Relaxed structures from a DFT study of MgZnO2 (Pmc21) with W on 3.12% of the Mg sites (6.6×10²⁰ cm⁻³); ordered alloy, periodic array of neutral dopants, at the undoped r2SCAN lattice

They can include metastable forms, forms that only their symmetry keeps from distorting, and reference structures, such as a clean host or a free molecule. Many lattices were held, and may come from another functional.

A doped cell (31 Mg, 64 O, 1 W and 32 Zn atoms, net moment 2 μB), relaxed in r2SCAN on the undoped crystal's lattice:
128
Lattice="6.5291 0 10.3053 6.5291 0 -10.3053 6.5291 11.228 0" pbc="T T T"
Mg 9.758 4.635 -7.769
Mg 13.058 10.285 -7.755
Zn 11.416 7.482 -7.746
Zn 8.18 1.838 -7.546
O 9.783 6.512 -7.159
O 8.148 3.735 -7.115
O 11.43 9.367 -7.15
O 6.529 0.895 -7.043
Zn 11.412 3.766 -5.171
Mg 9.786 6.575 -5.186
Mg 13.058 6.594 -5.197
Zn 11.426 9.362 -5.162
Zn 14.69 9.362 -5.162
Mg 6.529 0.934 -5.081
Mg 9.814 0.942 -5.118
Zn 8.155 3.749 -5.125
O 9.779 4.712 -4.567
O 11.419 7.475 -4.591
O 4.883 1.853 -4.549
O 8.175 1.853 -4.549
O 6.529 4.694 -4.519
O 8.169 7.477 -4.547
O 9.791 10.302 -4.537
O 13.058 10.289 -4.526
Mg 13.058 4.72 -2.659
Zn 4.893 1.876 -2.558
Zn 8.165 1.876 -2.558
Zn 11.37 1.97 -2.596
Mg 9.761 4.704 -2.597
Zn 8.168 7.481 -2.556
Zn 11.414 7.495 -2.601
Zn 14.703 7.495 -2.601
Mg 9.788 10.265 -2.573
Mg 13.058 10.264 -2.564
Mg 16.328 10.265 -2.573
Mg 6.529 4.656 -2.549
O 11.411 3.841 -2.095
O 3.241 0.921 -1.96
O 6.529 0.918 -1.974
O 9.817 0.921 -1.96
O 4.893 3.753 -1.987
O 8.165 3.753 -1.987
O 6.529 6.53 -1.97
O 9.797 6.55 -1.963
O 13.058 6.572 -2.002
O 8.172 9.359 -1.974
O 11.423 9.374 -1.992
O 14.693 9.374 -1.992
W 13.058 1.343 -0.095
Zn 11.621 3.739 -0.086
Zn 14.495 3.739 -0.086
Mg 3.336 0.875 0.006
Mg 9.722 0.875 0.006
Mg 6.529 0.959 0.002
Zn 4.858 3.744 0.008
Zn 8.2 3.744 0.008
Mg 9.824 6.532 0.008
Mg 16.292 6.532 0.008
Mg 6.529 6.557 0.005
Mg 13.058 6.655 -0.031
Zn 8.162 9.348 0.023
Zn 11.437 9.347 -0.005
Zn 14.679 9.347 -0.005
Zn 17.955 9.348 0.023
O 4.901 1.854 0.592
O 8.157 1.854 0.592
O 3.164 4.62 0.557
O 9.894 4.62 0.557
O 6.529 4.671 0.588
O 4.88 7.442 0.574
O 8.178 7.442 0.574
O 11.421 7.492 0.594
O 14.695 7.492 0.594
O 6.529 10.322 0.571
O 9.819 10.263 0.618
O 13.058 10.318 0.601
O 16.297 10.263 0.618
O 13.058 4.878 0.688
O 1.7 1.601 0.767
O 11.358 1.601 0.767
Mg 9.829 4.635 2.537
Zn 4.903 1.868 2.584
Zn 8.155 1.868 2.584
Mg 6.529 4.655 2.568
Mg 13.058 4.686 2.616
Zn 8.172 7.482 2.559
Zn 11.445 7.477 2.578
Zn 14.671 7.477 2.578
Mg 9.802 10.258 2.587
Mg 13.058 10.266 2.576
Mg 16.315 10.258 2.587
Zn 11.408 1.838 2.76
O 4.88 3.754 3.139
O 8.178 3.754 3.139
O 6.529 6.536 3.143
O 9.804 6.512 3.146
O 3.302 0.895 3.226
O 6.529 0.911 3.186
O 9.756 0.895 3.226
O 11.439 3.735 3.19
O 13.058 6.547 3.244
O 8.157 9.367 3.155
O 11.434 9.36 3.179
O 14.683 9.36 3.179
Zn 8.176 3.766 5.134
Mg 9.801 6.575 5.119
Mg 9.773 0.942 5.188
Mg 6.529 0.951 5.153
Zn 11.432 3.749 5.181
Mg 13.058 6.575 5.2
Zn 11.431 9.352 5.162
Zn 14.685 9.352 5.162
O 6.529 4.718 5.68
O 9.808 4.712 5.738
O 8.169 7.475 5.715
O 4.91 1.873 5.75
O 8.148 1.873 5.75
O 11.418 7.477 5.758
O 9.796 10.302 5.768
O 13.058 10.316 5.783
Zn 8.217 1.97 7.709
Mg 9.827 4.704 7.708
Zn 11.419 7.481 7.75
Mg 13.058 10.197 7.746
O 8.176 3.841 8.211
O 6.529 0.871 8.321
O 9.79 6.55 8.342
O 11.415 9.359 8.332

A doped cell (31 Mg, 64 O, 1 W and 32 Zn atoms, net moment 2.8 μB), relaxed in r2SCAN on the undoped crystal's lattice:
128
Lattice="6.5291 0 10.3053 6.5291 0 -10.3053 6.5291 11.228 0" pbc="T T T"
Mg 13.058 10.288 -7.751
Mg 9.789 4.66 -7.739
Zn 11.428 7.488 -7.73
Zn 8.193 1.859 -7.571
O 11.435 9.377 -7.152
O 6.529 0.921 -7.101
O 8.162 3.752 -7.133
O 9.796 6.529 -7.135
Zn 11.425 3.761 -5.17
Mg 9.795 6.574 -5.163
Mg 13.058 6.578 -5.166
Zn 11.431 9.356 -5.159
Zn 14.685 9.356 -5.159
Mg 6.529 0.941 -5.119
Mg 9.809 0.937 -5.141
Zn 8.163 3.755 -5.132
O 4.884 1.854 -4.574
O 8.174 1.854 -4.574
O 9.795 4.703 -4.555
O 8.166 7.472 -4.557
O 11.426 7.475 -4.572
O 6.529 4.696 -4.541
O 9.793 10.302 -4.545
O 13.058 10.303 -4.54
Zn 4.903 1.871 -2.579
Zn 8.155 1.871 -2.579
Zn 11.351 1.932 -2.622
Mg 6.529 4.657 -2.569
Mg 9.774 4.685 -2.587
Mg 13.058 4.68 -2.605
Zn 8.17 7.467 -2.568
Zn 11.427 7.487 -2.582
Zn 14.689 7.487 -2.582
Mg 9.796 10.256 -2.58
Mg 13.058 10.263 -2.572
Mg 16.321 10.256 -2.58
O 3.251 0.91 -1.963
O 6.529 0.913 -1.979
O 9.808 0.91 -1.963
O 4.894 3.749 -1.996
O 8.164 3.749 -1.996
O 11.412 3.783 -2.022
O 6.529 6.527 -1.972
O 9.8 6.536 -1.962
O 13.058 6.536 -1.971
O 8.172 9.352 -1.981
O 11.427 9.367 -1.986
O 14.69 9.367 -1.986
W 13.058 1.302 -0.112
Mg 3.342 0.9 0
Mg 9.717 0.9 0
Mg 6.529 0.955 -0.004
Zn 4.891 3.752 -0.003
Zn 8.168 3.752 -0.003
Zn 11.478 3.793 -0.035
Zn 14.638 3.793 -0.035
Mg 6.529 6.573 -0.001
Mg 9.797 6.568 0.007
Mg 13.058 6.603 -0.001
Mg 16.319 6.568 0.007
Zn 11.436 9.344 0.002
Zn 14.68 9.344 0.002
Zn 8.164 9.361 0.006
Zn 17.952 9.361 0.006
O 4.908 1.866 0.586
O 8.15 1.866 0.586
O 3.234 4.676 0.59
O 6.529 4.698 0.595
O 9.824 4.676 0.59
O 4.897 7.477 0.585
O 8.161 7.477 0.585
O 11.424 7.476 0.597
O 14.693 7.476 0.597
O 9.805 10.289 0.614
O 13.058 10.315 0.602
O 16.311 10.289 0.614
O 6.529 10.379 0.564
O 1.706 1.787 0.677
O 11.352 1.787 0.677
O 13.058 4.756 0.65
Zn 4.913 1.873 2.577
Zn 8.145 1.873 2.577
Mg 6.529 4.664 2.568
Mg 9.798 4.66 2.566
Mg 13.058 4.677 2.611
Zn 8.159 7.488 2.575
Zn 11.43 7.48 2.585
Zn 14.686 7.48 2.585
Mg 9.8 10.256 2.584
Mg 13.058 10.265 2.573
Mg 16.316 10.256 2.584
Zn 11.394 1.859 2.734
O 4.894 3.754 3.149
O 8.164 3.754 3.149
O 3.294 0.899 3.197
O 6.529 0.908 3.179
O 9.764 0.899 3.197
O 11.425 3.752 3.173
O 6.529 6.533 3.17
O 9.791 6.529 3.17
O 13.058 6.539 3.209
O 8.152 9.377 3.153
O 11.431 9.362 3.168
O 14.685 9.362 3.168
Mg 6.529 0.941 5.141
Zn 8.163 3.761 5.135
Mg 9.792 6.574 5.142
Mg 9.778 0.937 5.164
Zn 11.424 3.755 5.174
Mg 13.058 6.574 5.174
Zn 11.424 9.348 5.151
Zn 14.692 9.348 5.151
O 4.908 1.862 5.737
O 8.15 1.862 5.737
O 6.529 4.702 5.736
O 8.161 7.475 5.733
O 11.421 7.472 5.749
O 9.792 4.703 5.75
O 9.794 10.302 5.76
O 13.058 10.307 5.763
Zn 8.236 1.932 7.683
Mg 9.813 4.685 7.718
Zn 11.417 7.467 7.737
Mg 13.058 10.173 7.714
O 6.529 0.846 8.306
O 8.176 3.783 8.283
O 9.787 6.536 8.343
O 11.415 9.352 8.324
